{"compound": "cubic monosilane (SiH4)", "space_group": "I-43m", "method": "r2SCAN0", "onset of strong absorption (10 per μm) [eV]": 9.304, "reflectance at 589 nm [%]": 4.206, "refractive index at 589 nm": 1.516, "extinction coefficient at 589 nm": 0.000, "refractive index at 193 nm": 1.701, "extinction coefficient at 193 nm": 0.000}